crystal & case & theory & remark & peak cross-section of the O K-edge absorption (1st of 6 peaks) [Mb] & peak cross-section of the O K-edge absorption (2nd of 6 peaks) [Mb] & peak cross-section of the O K-edge absorption (3rd of 6 peaks) [Mb] & peak cross-section of the O K-edge absorption (4th of 6 peaks) [Mb] & peak cross-section of the O K-edge absorption (5th of 6 peaks) [Mb] & peak cross-section of the O K-edge absorption (6th of 6 peaks) [Mb] \\
\hline
amorphous InGaZnO4 (cooled at 3 K/ps) & O atom (neighbours Ga at 1.80 Å (which has 4 O), Zn at 1.96 Å (4 O), In at 2.16 Å (5 O)), defect-free, quenched sample 1, 1 eV broadening, energy scale calibrated to ZnO's measured peak & r²SCAN with half a core hole & not checked against measurements; a learned potential made the glass & 0.83 & 0.96 & 0.99 & 0.51 & 0.52 & 0.51 \\